First-principles data

r2SCAN+rVV10 gives the (331) surface of LiMgPdGa (space group F-43m, #216) a specific surface energy of 1.20 J m⁻².

r2SCAN+rVV10 gives Pb31FeSe32 (space group Pm-3m, #221) a bulk modulus B of 55 GPa.

r2SCAN gives CaFe2O4-type BaHo2O4 a mean atomic volume of 15.3 Å³ per atom.

a learned potential, on slabs that it relaxed and DFT didn't gives O'3-NaNiO2 (space group C2/m) an average surface energy of the equilibrium crystal shape from slabs relaxed with a machine-learned potential rather than DFT of 0.74 J m⁻², a percentage area of the dominant form in the equilibrium habit, from slabs optimised with a machine-learned interatomic potential and not DFT of 53 %, an equilibrium crystal shape (ECS) flatness (slabs relaxed by ML potential, not DFT) of 1.5, an elongation of the Wulff polyhedron based on surface slabs relaxed by a machine-learned force field instead of DFT of 1.08 and a Wulff particle sphericity Ψ (surface slabs relaxed by a machine-learning force field, not DFT) of 0.80.

r2SCAN+U gives Sr2MnTiO5 (space group Ima2, #46) a rigidity modulus of 60 GPa and a Young modulus of 155 GPa.

r2SCAN+rVV10 predicts that Dy2NiSb4 (space group P-4m2, #115) has a mean atomic volume of 24.4 Å³ per atom.

r2SCAN gives Y6FeSb2 (space group P-62m, #189) a ρ_calc of 5.58 g/cc, a signed distance to the hull of all other phases (positive above) of 20 meV per atom, a cohesive energy per atom of 4.47 eV/atom and a DOS at the Fermi level of 0.63 per eV per atom.

r2SCAN predicts that FeNi5Al2 (space group Pbam) has a rigidity modulus of 89 GPa and a Young modulus of 232 GPa.

r2SCAN+rVV10 predicts that MoTe (space group P63/m, #176) has a ρ_calc of 6.83 g/cc, a signed distance to the hull of all other phases (positive above) of 14 meV per atom and a cohesive energy per atom of 4.49 eV/atom.

HSEsol gives Rb16K7MgRh8Cl48 (space group Cm, #8) (remark: the magnetic order is undecided) a maximum local magnetic moment of 0.71 μB and a saturation magnetization of 0.00 T.

r2SCAN predicts that a dilute Pr solute in Hf4TaN4 (space group I4/m) has a solution energy of Pr relative to its pure element of 1.61 eV, a solution energy of Pr at the solubility limit of 1.72 eV and a volume change per Pr solute atom of 9.5 Å³.

r2SCAN gives Fe3Pt7 (space group C2/m, #12) a ΔE_f of -0.27 eV/atom.